r2SCAN+rVV10 predicts that NO2F [Cmc21] has a cell volume per atom of 12.9 A^3/atom.
r²SCAN predicts that Co7ZnB4 [Amm2] has a cell volume per atom of 8.8 A^3/atom.
r²SCAN gives GdYN2 [R-3m] a cell volume per atom of 15.0 A^3/atom.
r²SCAN gives YGe2Si6O [R-3m] a cell volume per atom of 19.7 A^3/atom.
GGA-PBEsol predicts that Pb3Sn2 [Cmcm] has a cell volume per atom of 29.0 A^3/atom.
r2SCAN+D4 predicts that GeSb4Se4 [P-3m1] has a cell volume per atom of 27.5 A^3/atom.
r²SCAN gives Nb5SiBi2 [I4/mcm] a cell volume per atom of 18.9 A^3/atom.
r2SCAN+rVV10 predicts that AuSnTe [P213] has a cell volume per atom of 25.8 A^3/atom.